Calculated properties

With r2SCAN, we obtain for Ag2BaMg6 in P4/mmm an imaginary part of the interband dielectric function at 3 eV of 3.3 and an imaginary part of the interband dielectric function at 5 eV of 1.4. Calculations on C12H10CdCl2N6S2 in P2/c with r2SCAN + spin-orbit coupling yield a r2SCAN-calculated gap including spin-orbit effects of 0.46 eV. Calculations on PdPt5Sb2 in Pbam with r2SCAN yield a dNN(Pt–Sb) of 2.63 angstrom and a dNN(Pd–Pt) of 2.71 angstrom. With r2SCAN+U, we obtain for FeMnO8P2 in Pmc21 a ΔE to next VB (same spin) of 0.37 eV.